{"formula": "Li5V3O8", "sg": "No. 12", "xc": "r2SCAN+U", "mean linear CTE at 300 K (r2SCAN+U, full QHA) [ppm/°C]": 16.3, "fraction of the positive contribution to thermal expansion canceled by modes with negative Grüneisen parameters at 300 K (r2SCAN+U) [%]": 1, "mismatch between 17 × 10⁻⁶/K and the mean linear thermal expansion at 300 K by r2SCAN+U [10⁻⁶/K]": 1.8}
{"formula": "BaCu2O4", "sg": "No. 12", "xc": "r2SCAN+U", "mean linear CTE at 300 K (r2SCAN+U, full QHA) [ppm/°C]": 12.3, "fraction of the positive contribution to thermal expansion canceled by modes with negative Grüneisen parameters at 300 K (r2SCAN+U) [%]": 0.00, "r2SCAN+U minimum linear CTE over all directions at 300 K [ppm/°C]": 0.5, "r2SCAN+U linear expansion coefficient αL along the direction of greatest thermal expansion at 300 K [ppm/°C]": 21.5}
{"formula": "MgRh2TiO6", "sg": "R3", "xc": "r2SCAN+U", "mean linear CTE at 300 K (r2SCAN+U, full QHA) [ppm/°C]": 5.5, "fraction of the positive contribution to thermal expansion canceled by modes with negative Grüneisen parameters at 300 K (r2SCAN+U) [%]": 2}
{"formula": "FeCrO3", "sg": "No. 161", "xc": "r2SCAN+U", "mean linear CTE at 300 K (r2SCAN+U, full QHA) [ppm/°C]": 5.7, "fraction of the positive contribution to thermal expansion canceled by modes with negative Grüneisen parameters at 300 K (r2SCAN+U) [%]": 0.00}
{"formula": "LaTiSbO6", "sg": "No. 182", "xc": "r2SCAN+U", "mean linear CTE at 300 K (r2SCAN+U, full QHA) [ppm/°C]": 4.6, "fraction of the positive contribution to thermal expansion canceled by modes with negative Grüneisen parameters at 300 K (r2SCAN+U) [%]": 5, "κ_lat/α_linear (300 K, r2SCAN+U) [MW/m]": 1.55}
{"formula": "Ag4NiCo2MnO8", "sg": "P2/m", "xc": "r2SCAN+U", "mean linear CTE at 300 K (r2SCAN+U, full QHA) [ppm/°C]": 10.7, "fraction of the positive contribution to thermal expansion canceled by modes with negative Grüneisen parameters at 300 K (r2SCAN+U) [%]": 0.00}
{"formula": "FeSbO4 (iron antimonate)", "sg": "No. 65", "xc": "r2SCAN+U", "mean linear CTE at 300 K (r2SCAN+U, full QHA) [ppm/°C]": 5.0, "fraction of the positive contribution to thermal expansion canceled by modes with negative Grüneisen parameters at 300 K (r2SCAN+U) [%]": 0.00, "r2SCAN+U minimum linear CTE over all directions at 300 K [ppm/°C]": 2.9, "r2SCAN+U linear expansion coefficient αL along the direction of greatest thermal expansion at 300 K [ppm/°C]": 7.6}
{"formula": "stoppaniite (Be3Fe2Si6O18)", "xc": "r2SCAN+U", "mean linear CTE at 300 K (r2SCAN+U, full QHA) [ppm/°C]": -0.4, "fraction of the positive contribution to thermal expansion canceled by modes with negative Grüneisen parameters at 300 K (r2SCAN+U) [%]": 122, "r2SCAN+U thermoelastic relaxation strength Δ at 300 K [parts per thousand]": 0.04}